{"compound": "a-InGaZnO4 cooled at a rate of 270 × 10¹² K/s", "system": "In atom (bonded to 5 O; to 6 O without the defect; 2.64 Å from the defect) at interstitial H (charge -1; as H on metal; nearest metals Ga at 1.5 Å, Zn at 2.5 Å, In at 2.6 Å, Zn at 2.9 Å and In at 3.3 Å)", "method": "LAK on r²SCAN geometries", "remark": "such values missed their lab check, which had only other elements; a learned potential made the glass; usually not the lowest form at this charge", "quadrupole coupling C_Q of ¹¹⁵In [MHz]": 269}
{"compound": "HNMe2 adsorbed on bare GaN(10-10)", "system": "molecular adsorption, coverage 1.01 nm⁻²", "method": "r²SCAN+rVV10", "deformation energy of the surface [eV]": 0.22, "deformation energy of the adsorbate [eV]": 0.07, "interaction energy of the deformed adsorbate and surface [eV]": -2.31, "nonlocal dispersion term of the adsorption energy [eV]": -0.31}
{"compound": "gas-phase negative ion formation via e⁻ + PtBr2(CO) → PtBr(CO)⁻ + Br", "method": "B2GP-PLYP-D3(BJ)//ωB97X-D3(BJ)", "remark": "not checked against measurements", "thermochemical threshold energy at 0 K [eV]": -1.59}
{"compound": "NiCl2(10-14) surface", "system": "reaction Ni* + 2 Cl* + PEt3(g) → Ni vacancy + NiCl2(PEt3)(g) at a top Ni atom (originally bonded to 5 Cl), A = 1.44 nm² per surface cell", "method": "ωB97M-V//r²SCAN+rVV10", "remark": "not checked against measurements; a structure isn't fully relaxed; another spin state is close in energy", "overall reaction energy per atom removed [eV]": 2.02}
{"compound": "N2O on C-type (bixbyite) In2O3(111) after fluorination to 10.1 F per square nanometre", "system": "molecular adsorption, coverage 0.56 nm⁻²", "method": "r²SCAN+rVV10", "remark": "not checked against measurements; one of several forms of this termination", "adsorption energy (negative if bound) [eV]": -0.55}
{"compound": "C(CH2CH3)CH2CH2CHCH ring adsorbed on Ir(111)", "method": "r²SCAN+rVV10//rev-vdW-DF2", "remark": "the same calculation in rev-vdW-DF2 missed its lab check", "formation energy (against CH4(g) and H2(g)) [eV]": 4.98}
{"compound": "tetragonal TiSrO3", "system": "titanium–oxygen divacancy (VTi–VO), charge -1, spin 1/2, on the O site with 4 Sr and 2 Ti at a mean 2.49 Å, about C1 symmetry, nucleus: O with 2 Ti at 1.88 to 2.08 Å and 2 Sr at 2.74 to 2.75 Å, 2.32 Å from the atom with the most spin", "method": "PBEsol on HSE06 geometries", "remark": "this charge is never the stable one; some of the distortion may be the host's own", "isotropic ¹⁷O hyperfine coupling a [MHz]": -31.2, "axial ¹⁷O hyperfine coupling b (A∥ = a + 2b) [MHz]": -45.0, "quadrupole coupling eQVzz/h of ¹⁷O [MHz]": -3.93, "net spin on the atom (in its Voronoi cell) [electrons]": 0.291}
{"compound": "2H-MoTe2 (P63/mmc) with Ta on 12.5% of the Mo sites (1.6×10²¹ cm⁻³)", "system": "bulk layered crystal, periodic array of neutral dopants, at the undoped r2SCAN+rVV10 lattice, no spin-orbit coupling", "method": "TASK on r²SCAN+rVV10 geometries", "remark": "not checked against measurements", "magnetic moment per dopant [μB]": 0.29, "magnetic moment on Ta [μB]": 0.03, "magnetic moment on Ta's neighbors [μB]": -0.02}
{"compound": "amorphous multicomponent oxide with In, Ga and Zn cations in a mole ratio of 2:3:1", "system": "O atom (neighbours Ga at 1.86 Å (which has 4 O), Ga at 2.04 Å (4 O), Zn at 2.13 Å (4 O), In at 2.20 Å (6 O); 2.71 Å from the defect) at an O vacancy holding two H (charge 0; as two H on metals; the missing O was bonded to 1 In and 2 Ga; nearest metals Ga at 1.8 Å, In at 2.1 Å, Ga at 2.5 Å, Zn at 3.3 Å and Ga at 3.4 Å)", "method": "LAK ΔSCF on r²SCAN geometries", "remark": "not checked against measurements; a learned potential made the glass", "core-level O 1s binding-energy shift (relative to its element's mean in the defect-free film) [eV]": 0.05}
{"compound": "SnTa3S6", "space_group": "P63/mcm", "system": "r2SCAN structure", "method": "PBEsol + Boltzmann transport with a constant mean free path", "remark": "the same calculation in r2SCAN missed its lab check; so anisotropic that a polycrystal's value can lie far from the mean", "apparent carrier density from the size of the mean Hall coefficient at 295 K [×10²² cm⁻³]": 0.529, "Hall mobility at 295 K per nm of mean free path [cm²/(V s)]": 3.16}
{"compound": "the gas-phase dissociative electron attachment e⁻ + AcOH → CH2C(O)OH⁻ + H", "system": "parent molecule: acetic acid", "method": "CCSD(T)//ωB97X-D3(BJ)", "remark": "not checked against measurements", "thermochemical threshold energy at 0 K [eV]": 2.44}
{"compound": "an isolated pair of neutral Pd and Ag atoms", "system": "lowest electronic state found, spin-unrestricted", "method": "scalar-relativistic LDA", "remark": "unlike r2SCAN's", "net number of unpaired spins (1 Å apart)": 3}
{"compound": "the gas-phase dissociative electron attachment e⁻ + GaCl(NH2) → Ga(NH2) + Cl⁻", "method": "ωB97M-V//ωB97X-D3(BJ)", "remark": "not checked against measurements", "thermochemical threshold energy at 0 K [eV]": -1.20}
{"compound": "amorphous SiO2 with 4.1 OH per nm²", "system": "reaction O-H* + WCl5 → O-WCl4* + HCl at a full inhibitor layer of bis(dimethylamino)dimethylsilane (bound by SiMe2(NMe2)2 + H* → SiC4H12N* + C2H7N; 2.1 per nm²), 1.45 nm² cell", "method": "rev-vdW-DF2//r²SCAN+rVV10", "remark": "not checked against measurements; an unconfirmed saddle; one patch of a glass that a learned potential made; the slab has a lower form", "transition-state energy (relative to the separated reactants) [eV]": 0.23, "activation barrier (from the adsorbed state) [eV]": 1.18, "shift of the transition-state energy by the inhibitor (inhibited less uninhibited surface, each at its best site) [eV]": 0.59}
{"compound": "Y2O3 in the amorphous state", "system": "reaction Y-O + H2O → Y-OH + H-O of one molecule with one Y-O bond, at one 2.27 Å bond picked for a low product and as typical, with the attacked Y bonded to 7 O, and the leaving O to 4 Y at angles of 93°, 123° and 133° to the bond, with the molecule beside it, before it reacts", "method": "r²SCAN+rVV10", "remark": "a learned potential made the glass; other bonds change too", "distance from the attacked Y to the leaving O [Å]": 2.30, "distance from the attacked Y to the molecule's O [Å]": 2.40, "distance from the molecule's O to the transferred H [Å]": 1.06, "distance from the leaving O to the transferred H [Å]": 2.53}
{"compound": "amorphous In-Ga-Zn oxide (In:Ga:Zn = 1:1:2)", "system": "In atom (with a share of the trapped electrons; neighbours O at 2.15, 2.16 and 2.24 Å; nearest metal In at 2.87 Å; 3.95 Å from the defect) at interstitial H (charge -1; as a hydroxyl; nearest metals Zn at 2.5 Å, Zn at 2.6 Å, Ga at 2.9 Å, In at 3.4 Å and Ga at 3.5 Å)", "method": "r²SCAN ΔSCF", "remark": "not checked against measurements; a learned potential made the glass; metals trap two of the electrons, and in HSE06 such forms are almost never as stable as charge +1; without the cell's charged background, about 0.2 eV higher per unit of positive charge", "core-level In 3d binding-energy shift (relative to its element's mean in the defect-free film) [eV]": -0.29}